First-principles data

Q: What does transition-state theory on ωB97M-V//r²SCAN+rVV10 give for the reaction [C4H7O2]* + Hf(NMe2)4 → NMe2* + [C4H7O2]Hf(NMe2)3* (Hf(NMe2)4 = tetrakis(dimethylamido)hafnium) at a full inhibitor layer of butanoic acid (bound by nPrCOOH + OH* → C4H7O2* + H2O; 5.0 per nm²), less one molecule per cell, on amorphous HfO2 with 6.7 OH per nm² (1.19 nm² cell, gas at 10 Pa) (remark: not checked against measurements; a higher saddle may lie on the way; from a constrained structure, not a true saddle; one patch of a glass that a learned potential made; the product can fall back, so it assumes a further step that takes 1 s; with estimated vibrations)?
A: The common logarithm of the net per-site reaction rate in s⁻¹ at 150 °C, competition from other reactions ignored is -42.7, the common logarithm of the net per-site reaction rate in s⁻¹ at 250 °C, competition from other reactions ignored is -38.5 and the common logarithm of the net per-site reaction rate in s⁻¹ at 350 °C, competition from other reactions ignored is -35.7.

Task: estimate the transition-state theory on HSE06-D3(BJ)//r²SCAN+rVV10 result for the reaction O-H* + Ru(EtCp)2 → O-Ru(EtCp)* + EtCpH (Ru(EtCp)2 = bis(ethylcyclopentadienyl)ruthenium) at a full inhibitor layer of (dimethylamino)dimethyl(octyl)silane (bound by SiMe2(nOct)(NMe2) + H* → SiC10H23* + C2H7N; 2.8 per nm²) on a-SiO2 (4.1 OH/nm²) (1.45 nm² supercell, gas pressure 10 Pa) (remark: not checked against measurements; from a constrained structure, not a true saddle; one patch of a glass that a learned potential made; the final products' energy is unknown; the slab has a lower form; with estimated vibrations).
Answer: common logarithm of the net per-site reaction rate in s⁻¹ at 150 °C, competition from other reactions ignored -87.4, common logarithm of the net per-site reaction rate in s⁻¹ at 250 °C, competition from other reactions ignored -71.4 and common logarithm of the net per-site reaction rate in s⁻¹ at 350 °C, competition from other reactions ignored -60.4

Q: What does rev-vdW-DF2//r²SCAN+rVV10 give for the reaction N-H* + MoOCl4 → N-MoOCl3* + HCl on TiN(111) fully covered by NH groups sitting where the next N atoms would be (lateral cell area: 0.93 nm²) (remark: r2SCAN+rVV10 missed its lab check on barriers; crowded by its periodic images; its electronic state is in doubt; the adsorbed molecule is an ion; the path was followed in a higher electronic state; the saddle may be that of another motion)?
A: The activation barrier from the adsorbed state is 2.17 eV.

Q: What does transition-state theory on r²SCAN+rVV10 give for the reaction Hf(NEtMe)4 → C12H31HfN4* + H* (by C-H scission; Hf(NEtMe)4 = tetrakis(ethylmethylamido)hafnium) at a full inhibitor layer of butanethiol (bound by BuSH → C4H9S* + ½ H2; 6.1 per nm²), less one molecule per cell, on pristine W(110) (1.48 nm² supercell, gas pressure 10 Pa) (remark: not checked against measurements; a higher saddle may lie on the way; the reference layer relaxed to a lower form; with estimated vibrations)?
A: The Arrhenius activation energy of the reaction from the adsorbed state at 250 °C is 2.13 eV, the lg(A/s⁻¹) for the forward reaction of the adsorbed reactant, T = 250 °C is 9.4, the log10 of the surface reaction rate constant relative to the adsorbed state, k in s⁻¹, T = 250 °C is -11.2, the decadic logarithm of the reverse reaction rate constant, k in s⁻¹, at 250 °C is 7.7 and the log10 of the reactive sticking coefficient at 250 °C is -25.8.

Task: estimate the rev-vdW-DF2//r²SCAN+rVV10 result for the reaction [C3H3N2]* + Ru(tmm)(CO)3 → [C3H3N2]Ru(tmm)(CO)2* + CO (Ru(tmm)(CO)3 = tricarbonyl(trimethylenemethane)ruthenium) at a full inhibitor layer of imidazole (bound by imidazole → C3H3N2* + ½ H2; 4.4 per nm²) on bare Ru(0001) (1.57 nm² cell) (remark: not checked against measurements).
Answer: reaction energy from the separated reactants to the adsorbed products 0.27 eV

Task: estimate the r²SCAN+rVV10 result for the reaction C4H11O3Si* + H2 → Si(nBu)(OH)3 + H* at a full inhibitor layer of butyltrihydroxysilane (bound by Si(nBu)(OH)3 → SiC4H11O3* + ½ H2; 5.4 per nm²) on pristine Cu(111) (lateral cell area: 1.48 nm²) (remark: this method missed its lab check on layers' densities and losses; the reference surface relaxed to a lower form).
Answer: reaction energy from the separated reactants to the adsorbed products 0.44 eV and energy of the separated products relative to the separated reactants, with surface annealing 1.52 eV

Q: What does transition-state theory on optB88-vdW//r²SCAN+rVV10 give for (2,4-dimethylpentadienyl)(ethylcyclopentadienyl)ruthenium adsorbed on bare Mo(110) (1.12 nm² cell, gas at 10 Pa) (remark: not checked against measurements; crowded by its periodic images; the adsorbed molecule has a nearly broken bond)?
A: The log10 of the equilibrium fractional coverage of the molecular (non-dissociated) precursor state at 250 °C, ignoring its reactions is 0.0.